| formula | symmetry | theory | smallest first-neighbour distance of vanadium [Å] | longest V–X distance (X = first-shell neighbor) [Å] |
|---|---|---|---|---|
| VCl₂ (vanadium(II) chloride) | C2/m | PBE+D3(BJ) | 2.447 | 2.458 |
| Ti₃VSi₃Ge | Pm | DFT-PBEsol | 2.482 | 3.070 |
| V2SeS | C2/m | DFT-PBEsol | 2.280 | 2.739 |
| Zr₂V₂WRe | C2/m | DFT-PBEsol | 2.598 | 2.623 |